crystal; space group; system; theory; remark; result
a-InGaO (In:Ga = 3:1); -; Ga atom (bonded to 6 O at 1.93 to 2.15 Å), no defects, quench #5; r2SCAN with semicore states; "such values missed their lab check; a learned potential made the glass"; quadrupole coupling C_Q of ⁷¹Ga 10.5 MHz
diamond (Fd-3m) with 1.56% of the C atoms replaced by Sn (2.8×10²¹ cm⁻³); -; neutral dopants arranged periodically, fixed undoped r2SCAN cell, without spin-orbit interaction; LAK on r2SCAN geometries; not checked against measurements; dopant scattering potential for electrons (rms matrix element times cell volume, between states 0.88 Å⁻¹ apart and 0.00 eV from the band edge) 25 eV Å³
Nb3Al; Pm-3n; free-standing 0.58 nm diameter [110] nanowire, 11 atoms per repeat, as Al3Nb8, 300 K, current along the wire; PBEsol + non-self-consistent spin-orbit coupling on rescaled r2SCAN geometries; "not checked against measurements; partly reconstructed from the ideal cut; functionals differ widely on its moments; very sensitive to the Fermi level; run without spin, though it may be magnetic"; "ballistic conductance 1.42 G₀; ballistic conductance per cross-sectional area 0.425 ×10¹⁵ S/m²; ratio to the bulk's ballistic conductance per area 0.454; ratio to the bulk's conductivity (at the same constant relaxation time) 0.243"
PbHfO3 perovskite; -; sp. gr. R3c, zero applied stress, pseudo-cubic basis with c ≥ b ≥ a; DFT (LDA); "the same calculation in r2SCAN+rVV10 missed its lab check; the cell is polar, so this may be a frozen ferroelectric's response"; "soft-mode share of the ionic permittivity along a 0.30; soft-mode share of the ionic permittivity along b 0.30"
zinc-blende AlP; F-43m; Pd on Al's site; r2SCAN with HSE06 band edges; -; "zero phonon line (hole capture at charge -1) 1.22 eV; relaxation energy (hole capture at charge -1) 0.15 eV; mean phonon energy (hole capture at charge -1) 43 meV; lower bound on the Huang Rhys factor (hole capture at charge -1) 3.5; classical barrier to nonradiative capture (hole capture at charge -1) 1.90 eV; emission width at 300 K (hole capture at charge -1) 0.23 eV"
H3PO4-induced splitting of InCl2(H2O)-SbH2 (InSb model cluster) at its In–Sb bond under aqueous conditions; -; 3 additional explicit water molecules, 1 M etchant, pathway in which the metal first binds the incoming group; ωB97M-V/C-PCM//B3LYP-D4; "this method missed its lab check; includes the metal's uptake of water; the metal may hold too few waters"; Gibbs energy of the product complex relative to the separated reactants (25 °C) 25.6 kJ/mol
Ge-Ge + 2H complex at a regular bond near the GeO2/Ge(001) interface; -; z = 1.1 Å into Ge, with z = 0 at interface 1; DFT (r2SCAN); "one site in one model; one charge is only metastable; the passivant doesn't stay bonded at the defect; its depth differs with its charge; the same calculation in HSE06 missed its lab check"; transition level above valence band of Ge (+2/0) -0.04 eV
rearranged form of amorphous HfO2 with F, then modified (added HF: 0.8 per nm²); -; recoil ejection of OH from the surface, single trajectory, recoil energy 11.13 eV, whole OH group kicked along the outward surface normal, 2 O–Hf bonds to the surface, group's O atom 2.52 Å below the topmost atom, 1.19 nm² cell, 0 K; r2SCAN molecular dynamics; a learned potential made the glass; "magnetic moment within the OH's atomic spheres (at 4.75 fs) 0.00 μB; magnetic moment within the OH's atomic spheres (at 9.24 fs) 0.00 μB; magnetic moment within the OH's atomic spheres (at 15.04 fs) 0.00 μB; magnetic moment within the OH's atomic spheres (at 21.6 fs) 0.00 μB; magnetic moment within the OH's atomic spheres (at 29.87 fs) 0.32 μB; magnetic moment within the OH's atomic spheres (at 40.35 fs) 0.46 μB"
bare rutile SnO2(110); -; ordered monolayer of the alcohol C8H18O (R-OH → RO* + H*, R = octyl, H* on a surface anion), 2.33 molecules per nm², 1 per cell; BEEF-vdW on rev-vdW-DF2 geometries; "this kind of calculation missed its lab check; sensitive to the slab's thickness; such changes were mostly too negative"; change in work function on coating (the step in the vacuum level, with no band bending) -1.19 eV
wurtzite GaN with Mg on 16.7% of the cation sites and Zr on 16.7% of the cation sites; -; (0001) film at -2% biaxial strain, one quasi-random Ga32Mg8Zr8N48 cell, lowest unconstrained path found for polarization reversal in 48 formula units; HSE06 on r2SCAN+rVV10 geometries; not checked against measurements; switching barrier 83.3 meV per formula unit
MgO; -; N–Sc defect pair (N_O–Sc_Mg), charge-state-specific ground-state geometry; DD-r2SCAN; not checked against measurements; "transition level above valence band (+1/0) 2.72 eV; pressure coefficient of the transition level's height above the valence band (+1/0) -4 meV/GPa; pressure coefficient of the transition level's depth below the conduction band (+1/0) 68 meV/GPa"
bare Ru(0001); -; "surface Ru atom (bonded to 9 Ru, and to N of the adsorbate; level with the adsorbate-free surface's top heavy atom; one of 2 alike) beside the adsorbed product of the step SiMe3(NMe2) → SiMe3* + NMe2*, coverage 0.99 per nm²"; RPBE ΔSCF on r2SCAN+rVV10 geometries; "its lab check passed, but had no case like this; the product may have lower forms"; "core-level Ru 3d5/2 binding energy (from the Fermi level, calibrated to one measured line) 279.80 eV; core-level Ru 3d5/2 binding-energy shift (relative to the substrate's own line) -0.20 eV"
hydroxylated β-Ga2O3(010), with 5.8 terminal OH and 5.8 bridging OH per nm²; -; "surface Ga atom (bonded to 5 O; 1.6 Å below the adsorbate-free surface's top heavy atom) beside the adsorbed product of the step O-H* + Si2Cl6 → O-Si(SiCl3)Cl2* + HCl (SiCl3 = trichlorosilyl), coverage 0.73 per nm²"; PBEsol ΔSCF on r2SCAN+rVV10 geometries; "its lab check passed, but had no case like this; the product may have lower forms"; core-level Ga 2p3/2 binding-energy shift (relative to the substrate's own line) 0.32 eV
Cs adatom on a free-standing 1T-HfSe2 monolayer containing a single top-layer Se vacancy; -; -; HSE06+rVV10 on r2SCAN+rVV10 geometries; "the same calculation in r2SCAN+rVV10 missed its lab check; may not be converged"; "energy relative to the free atom (at the transition state for passing through) 2.98 eV; energy relative to an adatom on the pristine sheet (at the transition state for passing through) 5.78 eV"
(110)-oriented SrTiO3/SrSnO3 perovskite superlattice; -; layering 1/1 (cation planes), stress-free, SG P21, pseudocubic frame with a ≤ b, single-domain, 0 K, clamped lattice; r2SCAN+rVV10 with PBEsol's Born charges and ε∞; "this method missed its lab check; omits the quantum motion that keeps real SrTiO3 non-polar"; "mean static permittivity 27.3; static permittivity normal to the layers 31.9; static permittivity along a 29.3; static permittivity along b 28.3; static permittivity along c 24.2"
ordered ZnSe0.25S0.75; P-43m; W on the Zn site, atomically ordered alloy; DFT (r2SCAN); this charge state isn't settled; "distance from the W atom to its nearest neighbour, S (charge +1) 2.37 Å; displacement of the W atom from the lattice site (charge +1) 0.19 Å; distance from the W atom to its nearest neighbour, S (charge -1) 2.38 Å; displacement of the W atom from the lattice site (charge -1) 0.50 Å"
single Fe adatom at a densely packed step edge of Ni(100); -; -; RPBE; the same calculation in r2SCAN+rVV10 missed its lab check on metal adatoms; adsorption energy at the step's foot, from the free atom (negative if bound) -4.227 eV
reconstructed, initially clean β-Si3N4(0001) surface with 5.3 adsorbed H atoms per nm²; -; reaction H(g) → H(surface), 1.50 nm² supercell; rev-vdW-DF2//r2SCAN+rVV10; "not checked against measurements; a rebuilt layer, which a real surface needn't reach; its edge-sharing tetrahedra may be unusually reactive"; mean reaction energy (from zero up to this coverage) -3.63 eV
BeSe; F-43m; stretched along [111], otherwise unconstrained; RPBE; not checked against measurements; engineering tensile strain at the peak stress 12.5 %
zinc-blende BN; -; Mg–Mg defect pair (Mg_B–Mg_B), charge 0, spin 1, about C2v symmetry, nucleus: N with 3 B at 1.50 to 1.51 Å and 1 Mg at 1.81 Å, 3.05 Å from the atom with the most spin, mean of 4 alike; hybrid DFT (HSE06); probably depends on the cell's size; "isotropic ¹⁴N hyperfine coupling a 1.76 MHz; axial ¹⁴N hyperfine coupling b (A∥ = a + 2b) 2.27 MHz; quadrupole coupling eQVzz/h of ¹⁴N -2.53 MHz; field-gradient asymmetry η 0.02; net spin on the atom (in its Voronoi cell) 0.081 electrons; net s spin on the atom (in its PAW sphere) 0.003 electrons"
aqueous cleavage of the Si-Si bond of SiH(OSiH3)2-SiH3 (a cluster model of silicon's native oxide) by water (helped by H3PO4); -; 3 additional explicit H₂O, etchant at 1 mol L⁻¹, associative reaction path; PBE0-D3(BJ)/SMD//B3LYP-D4; this method missed its lab check; "Gibbs energy of the reactant complex relative to the separated reactants (25 °C) 29.6 kJ/mol; Gibbs energy of the first transition state relative to the separated reactants (Si-O forms and H transfer, 25 °C) 84.6 kJ/mol; Gibbs energy of the intermediate relative to the separated reactants (adduct, 25 °C) 70.4 kJ/mol; Gibbs energy of the second transition state relative to the separated reactants (Si-Si breaks and 2 H transfers, 25 °C) 107.2 kJ/mol; Gibbs energy of the product complex relative to the separated reactants (25 °C) -71.7 kJ/mol"
gas-phase ion-pair formation e⁻ + TaCl4(Me-amd) → TaCl3(Me-amd)⁺ + Cl⁻ + e⁻; -; Me-amd: N,N'-dimethylacetamidinato; r2SCAN-D4//ωB97X-D3(BJ); not checked against measurements; thermochemical threshold energy at 0 K 6.27 eV
an extra La atom in silicon-rich hydrogenated amorphous silicon nitride (SiN:H) with 13% H; -; charge +3, mean over cells' lowest sites; DFT (r2SCAN); "this method missed its lab check; the glass is a bond-switching model"; distance from La to its nearest atom 2.37 Å
Ru self-diffusion along the coincidence interface of Ru(0001) with Ti-terminated TiN(111); -; matched at 16:13 surface cells, rotated by 13.9°, TiN strained by 0.3% and 0.3%; DFT (r2SCAN); "this method missed its lab check; an idealized interface"; "migration barrier of the Ru vacancy (along [2-1-10]) 2.26 eV; migration barrier of the Ru vacancy (along [01-10]) 2.26 eV; migration barrier of the Ru self-interstitial (along [2-1-10]) 1.35 eV; migration barrier of the Ru self-interstitial (along [01-10]) 1.35 eV"